ordered Hf0.5Zr0.5O2 (Pc, No. 7), complex of C on the O site and Ta on the Hf site (CO–TaHf), polar orthorhombic phase, Hf and Zr in alternate (001) planes, charge +3, at a 3-fold site of O, C1 symmetry, local vibrational mode: the only one | r2SCAN (remark: its lab check passed, but had no case like this) | ω_harm 961 1/cm | harmonic wavenumber ν̃ with the defect's carbon-12 atom replaced by carbon-13 930 1/cm
amorphous In-Ga-Zn oxide (In:Ga:Zn = 2:1:1), In atom (with a share of the trapped electrons; neighbours O at 2.11, 2.16, 2.27 and 2.48 Å; nearest metal In at 2.82 Å; 3.01 Å from the defect) at an O vacancy (charge 0; the missing O was bonded to 2 In, 1 Ga and 1 Zn; nearest metals Ga at 2.2 Å, Zn at 2.2 Å, In at 2.3 Å, In at 2.6 Å and In at 3.0 Å) | r2SCAN (remark: not checked against measurements; a learned potential made the glass; includes a lasting rearrangement of the glass; with the core hole its sign may differ) | initial-state In 1s core-level shift (CLS) from the mean In binding energy in the defect-free film 0.27 eV | initial-state In 1s core-level shift (CLS) from the same atom's binding energy in the pristine structure 0.08 eV
wurtzite-type AlN with gallium substituted on 4.17% and gadolinium on 4.17% of the cation sites, stress-free, one quasi-random Al44Ga2Gd2N48 cell, single domain | HSE06 (remark: not checked against measurements) | stress-form piezoelectric constant (e33) 1.52 C/m² | stress-form piezoelectric constant (e31) -0.60 C/m² | stress-form piezoelectric constant (e15) -0.35 C/m² | e31,eff of a substrate-clamped thin film -1.08 C/m²
one Si atom on a free-standing trigonal prismatic (1H) WS2 monolayer with one top-plane S atom removed, at the transition state for passing through | r2SCAN+rVV10 (remark: bonds of the sheet break open) | highest harmonic vibrational frequency of the guest (sheet fixed) 668 1/cm | harmonic wavenumber ν̃ of the 2nd highest guest mode (rigid membrane) 357 1/cm | harmonic frequency of the adsorbate's 3rd highest mode (substrate held fixed) 180 1/cm
HfO2 in the polar orthorhombic Pca2_1 structure with S substituted on 6.25% of the anion sites, stress-free, Hf32O60S4 cell, single domain, axis 1 the long one and 3 along the polarization as counted from fluorite | r2SCAN (remark: not checked against measurements) | elastic stiffness coefficient c44 (Voigt notation) 60 GPa | elastic stiffness coefficient c55 (Voigt notation) 89 GPa | elastic stiffness coefficient c66 (Voigt notation) 125 GPa
the gas-phase abstraction InCl3 + GeH3 → InCl2 + GeH3Cl | ωB97X-D3(BJ) | entropy of reaction at 298 K and 1 bar 9.6 J/(mol K) | ΔZPE_rxn 7.9 kJ/mol
CHCO adsorbed on the Ir (100) facet | r2SCAN+rVV10//rev-vdW-DF2 (remark: the same calculation in rev-vdW-DF2 missed its lab check) | E_f [CH4(g)/H2O(g)/H2(g) reference] 2.20 eV
As2Se3 (C2/m), Be on As's site, on the 4i site with 6 Se neighbours at a mean 2.68 Å | DD-RSH-CAM (remark: a charge may not be stable; this method missed its lab check) | (1+/1-) CTL above the VBM 0.10 eV | (1+/1-) CTL below the CBM 0.83 eV
bromine-doped ZnSe (F-43m) with a dopant concentration of 6.9×10²⁰ atoms/cm³ (3.12% of the selenium replaced), periodic array of neutral dopants, at the undoped r2SCAN lattice, no spin-orbit coupling | HSE06 on r2SCAN geometries (remark: not checked against measurements) | EF − EC (rigid-band approximation, undoped host at the same electron concentration) 1.194 eV | rigid-band density of states at the Fermi level of the undoped host at the same electron concentration 1.7e+21 per eV per cm³
a free-standing (100) film of 6 cation layers cut from polar orthorhombic (Pca21) Hf0.5Zr0.5O2, polar axis c, Hf and Zr in alternate planes, 1×2 cell, bare, doped with 2 Lu for Hf and 1 O vacancy per 51 Å² cell, dopants in the middle layers | r2SCAN+rVV10 (remark: not checked against measurements) | mean Lu ECoN 5.9 | average nearest-neighbor bond length of Lu 2.175 Å | ⟨q_Bader⟩ of Lu 2.09 e | Lu–Lu NN distance 3.72 Å | minimum distance r_min from Lu to the O vacancy site 2.14 Å | average change in the vectors between bonded atoms far from any dopant 0.13 Å
bixbyite In2O3 (Ia-3), Ga on In's site next to Si on In's site, in its lowest form at each charge | DD-r2SCAN (remark: not checked against measurements) | minimum eigenvalue of the elastic dipole tensor P(q = +1), electron chemical potential at the VBM (positive for a defect that expands the host) -23.4 eV | P2 (principal elastic dipole components ordered P1 ≤ P2 ≤ P3, positive = expansive), q = +1, EF = E_VBM -22.9 eV | maximum principal elastic dipole, charge +1, EF − E_VBM = 0 (positive for expansion) -11.9 eV
ZrS2-supported HfSSe layer (S-Hf-Se bottom to top) under the AbC AbC → AbC BcA sliding transition, sites lettered from the bottom, anions in capitals, strained to a common lattice | r2SCAN+rVV10 (remark: not checked against measurements) | interlayer binding energy per unit area in AbC AbC stacking 16.99 meV/Å^2 | barrier for layer sliding away from the AbC AbC registry 25.06 meV per unit cell | sliding energy barrier per unit area, starting from AbC AbC stacking 2.135 meV/Å^2 | interlayer slip barrier from AbC BcA stacking 4.28 meV per unit cell | theoretical interlayer shear strength, sliding out of AbC AbC stacking 414 MPa
amorphous InGaO_x (In/Ga = 1/5), Ga atom (with a share of the trapped electrons; neighbours O at 1.88, 1.97 and 1.99 Å; nearest metal Ga at 2.63 Å; 1.53 Å from the defect) at an O vacancy (charge 0; the missing O was bonded to 3 Ga; nearest metals Ga at 1.5 Å, Ga at 1.7 Å, Ga at 1.9 Å, Ga at 3.6 Å and Ga at 3.6 Å) | LAK on r2SCAN geometries (remark: such values missed their lab check; a learned potential made the glass) | gallium-71 quadrupolar coupling C_Q -26.1 MHz | ηQ 0.38
molybdenum (Im-3m, No. 229), ordered alloy with Sn substituting for 1 of 16 Mo atoms, neutral Mo15Sn cell of symmetry Pm-3m, in tension along [100], other stresses relaxed | PBEsol (remark: not checked against measurements; earlier instabilities weren't tested) | ideal tensile strength (first maximum of the true stress) 22.8 GPa | engineering strain corresponding to the ideal tensile strength 12.5 % | relative change in theoretical tensile strength σth vs. the pure host -24.4 %
Pca2₁ HfO2 with 12.5% Ce on the cation sites, (111) film at +2% biaxial strain, one quasi-random Hf28Ce4O64 cell, uniform polarization reversal through the tetragonal structure | LDA (remark: the same calculation in r2SCAN+rVV10 missed its lab check; real films switch at far lower fields) | homogeneous-switching coercive field from the path's steepest slope, forward 11.5 MV/cm | intrinsic switching field from the maximum slope of the energy path, backward 10.5 MV/cm
the gas-phase protolysis PtHCl(CO)2 + H2 → PtH2(CO)2 + HCl | ωB97X-D3(BJ) | length of the reacting Pt–Cl bond in the first reactant 2.29 Å | BO_Mayer(Pt–Cl) of the reacting bond in reactant 1 0.80 | net charge on the Pt atom in reactant 1 by Hirshfeld partitioning 0.22 e | length of the reacting H–H bond in the second reactant 0.76 Å | Mayer bond order for the H-H bond of the second reactant that undergoes reaction 1.00